DFT results

Q: What does DFT-r2SCAN give for La<sub>2</sub>BiRhO<sub>6</sub> (P2<sub>1</sub>/c)?
A: The minimum Rh–O interatomic distance is 2.07 Å, the minimum Bi–O interatomic distance is 2.31 Å and the minimum La–O interatomic distance is 2.39 Å.

Q: What does r2SCAN+U give for yttrium orthoferrite (R-3c)?
A: The minimum Fe–O interatomic distance is 1.99 Å and the minimum Y–O interatomic distance is 2.21 Å.

Task: estimate the DFT-r2SCAN result for Ti2Pd9Ag (P4/mmm).
Answer: minimum Ti–Pd interatomic distance 2.66 Å, Pd–Pd nearest-neighbor distance 2.73 Å and minimum Pd–Ag interatomic distance 2.77 Å

Q: What does DFT-r2SCAN give for Mg<sub>4</sub>RhCu<sub>3</sub> (P4/mmm)?
A: The minimum Mg–Cu interatomic distance is 2.68 Å and the minimum Mg–Rh interatomic distance is 2.68 Å.